Compound  Space group  Theory  Lowest Γ-point optical phonon frequency (PBEsol, negative if imaginary) [cm-1]  ω_max(Γ) (PBEsol, no NAC) [cm-1]  min ωph(q) over cell-doubling q (PBEsol, < 0 if imaginary) [cm-1]  Most negative phonon frequency (PBEsol, 0 if no imaginary modes) [cm-1]  Maximum phonon frequency (PBEsol) [cm-1]  PBEsol mean phonon frequency ⟨ω⟩ [cm-1]
V3N2  Pmn21  PBEsol, harmonic  186  701  116  0  735  400